First-principles data

cubic PbS (100) with a rock-salt LiF (100) overlayer by r²SCAN+rVV10 with HSE06 band edges => VBM of LiF relative to PbS -5.20 eV, CBM of LiF relative to PbS 6.20 eV
trigonal SnS2 (0001) with a trigonal HfS2 (0001) overlayer by r²SCAN+rVV10 with HSE06 band edges => VBM of HfS2 relative to SnS2 0.388 eV, CBM of HfS2 relative to SnS2 -0.0488 eV
orthorhombic CaSc2O4 (001) with a tetragonal BaS3 (001) overlayer by r²SCAN+rVV10 with HSE06 band edges => VBM of BaS3 relative to CaSc2O4 1.32 eV, CBM of BaS3 relative to CaSc2O4 -1.42 eV
tetragonal CdGeAs2 (101) with a cubic SrF2 (110) overlayer, coincidence cell 2 by r²SCAN+rVV10 with HSE06 band edges => VBM of SrF2 relative to CdGeAs2 -4.77 eV, CBM of SrF2 relative to CdGeAs2 3.84 eV
P-3m1 CaI2(0001) on Cmc21 HfGeTe4(010) by r²SCAN+rVV10 with HSE06 band edges => VBM of CaI2 relative to HfGeTe4 -2.21 eV, CBM of CaI2 relative to HfGeTe4 1.41 eV
cubic CdS (110) with a tetragonal ZnCN2 (110) overlayer by r²SCAN+rVV10 with HSE06 band edges => VBM of ZnCN2 relative to CdS -0.423 eV, CBM of ZnCN2 relative to CdS 2.39 eV
P63mc AlN(11-20) on 4H SiC(11-20) by r²SCAN+rVV10 with HSE06 band edges => VBM of AlN relative to SiC -1.99 eV, CBM of AlN relative to SiC 0.516 eV
F-43m AlP(110) on Pnma NdGaO3(100) by r²SCAN+rVV10 with HSE06 band edges (remark: 4f levels left out) => VBM of AlP relative to NdGaO3 3.25 eV, CBM of AlP relative to NdGaO3 -0.156 eV
cubic FeSi (100) with a rock-salt LiF (100) overlayer by r²SCAN+rVV10 with HSE06 band edges => VBM of LiF relative to FeSi -5.20 eV, CBM of LiF relative to FeSi 5.19 eV
rhombohedral In6WO12 (11-20) with a rhombohedral Y6WO12 (11-20) overlayer by r²SCAN+rVV10 with HSE06 band edges => VBM of Y6WO12 relative to In6WO12 0.521 eV, CBM of Y6WO12 relative to In6WO12 1.22 eV
rhombohedral RbYS2 (10-14) with a cubic KCl (110) overlayer by r²SCAN+rVV10 with HSE06 band edges => VBM of KCl relative to RbYS2 -2.14 eV, CBM of KCl relative to RbYS2 1.23 eV
cubic HfO2 (111) with an orthorhombic RuP2 (001) overlayer by r²SCAN+rVV10 with HSE06 band edges => VBM of RuP2 relative to HfO2 3.13 eV, CBM of RuP2 relative to HfO2 -1.26 eV
cubic CuBr (110) with a cubic NaCl (100) overlayer, coincidence cell 2 by r²SCAN+rVV10 with HSE06 band edges => VBM of NaCl relative to CuBr -2.54 eV, CBM of NaCl relative to CuBr 1.96 eV
tetragonal Zn3P2 (100) with a cubic ZnSe (110) overlayer, coincidence cell 2 by r²SCAN+rVV10 with HSE06 band edges => VBM of ZnSe relative to Zn3P2 -0.925 eV, CBM of ZnSe relative to Zn3P2 0.245 eV
orthorhombic Gd3NbO7 (010) with a rock-salt CdO (100) overlayer by r²SCAN+rVV10 with HSE06 band edges (remark: 4f levels left out) => VBM of CdO relative to Gd3NbO7 -0.0337 eV, CBM of CdO relative to Gd3NbO7 -3.41 eV
Pnma Sr2Sn(100) on Pnma SrCaSn(100), fit 2 by r²SCAN+rVV10 with HSE06 band edges => VBM of Sr2Sn relative to SrCaSn 0.156 eV, CBM of Sr2Sn relative to SrCaSn 0.0648 eV